## monoclinic Na3RbSn2Zn2 (Pm)
r2SCAN+SOC results
valence-band spin-splitting energy: 14 meV
conduction-electron spin splitting: 13 meV

## InTaO4 (C2/m)
r2SCAN+SOC results
valence-band spin-splitting energy: 0.00 meV
valence-band linear Rashba/Dresselhaus spin-splitting coefficient: 0.00 eV Å
conduction-electron spin splitting: 0.00 meV
spin-splitting parameter α of the conduction band: 0.00 eV Å

## triclinic C21H13ClO (P-1)
r2SCAN+SOC results
valence-band spin-splitting energy: 0.00 meV
valence-band linear Rashba/Dresselhaus spin-splitting coefficient: 0.00 eV Å
conduction-electron spin splitting: 0.00 meV
spin-splitting parameter α of the conduction band: 0.00 eV Å

## orthorhombic Ge2Se2SnTe (Cmc21)
r2SCAN+SOC results
valence-band spin-splitting energy: 34 meV
conduction-electron spin splitting: 78 meV

## tetragonal Bi4F13Fr (I-4)
r2SCAN+SOC results
valence-band spin-splitting energy: 23 meV
conduction-electron spin splitting: 14 meV

## cubic Cs3NbPo4 (I-43m)
r2SCAN+SOC results
valence-band spin-splitting energy: 10 meV
conduction-electron spin splitting: 6 meV

## monoclinic PdSeO4 (palladium(II) selenate) (C2/c)
r2SCAN+SOC results
valence-band spin-splitting energy: 0.00 meV
valence-band linear Rashba/Dresselhaus spin-splitting coefficient: 0.00 eV Å
conduction-electron spin splitting: 0.00 meV
spin-splitting parameter α of the conduction band: 0.00 eV Å

## orthorhombic CaO6SrTi2 (Pmc21)
r2SCAN+SOC results
valence-band spin-splitting energy: 0.00 meV
conduction-electron spin splitting: 0.00 meV

## trigonal BiO6SbSn (P312)
r2SCAN+SOC results
valence-band spin-splitting energy: 1 meV
conduction-electron spin splitting: 5 meV
spin-splitting parameter α of the conduction band: 0.17 eV Å

## triclinic C13H16N2O5 (P-1)
r2SCAN+SOC results
valence-band spin-splitting energy: 0.00 meV
valence-band linear Rashba/Dresselhaus spin-splitting coefficient: 0.00 eV Å
conduction-electron spin splitting: 0.00 meV
spin-splitting parameter α of the conduction band: 0.00 eV Å

## monoclinic F6Hg3SiTe2 (C2/m)
r2SCAN+SOC results
valence-band spin-splitting energy: 0.00 meV
valence-band linear Rashba/Dresselhaus spin-splitting coefficient: 0.00 eV Å
conduction-electron spin splitting: 0.00 meV
spin-splitting parameter α of the conduction band: 0.00 eV Å

## rhombohedral Ag3S8Sc3Zr (R-3m)
r2SCAN+SOC results
valence-band spin-splitting energy: 0.00 meV
valence-band linear Rashba/Dresselhaus spin-splitting coefficient: 0.00 eV Å
conduction-electron spin splitting: 0.00 meV
spin-splitting parameter α of the conduction band: 0.00 eV Å